Computed values

Hf1 Lu4 N6 Zr1 (C2/m, no. 12); SOGGA11 (remark: doubtful: it includes the strain energy of another functional's geometry); ΔE_mix vs. P-3m1 Lu2HfN3 and P-3m1 Lu2ZrN3: -0.763 meV per atom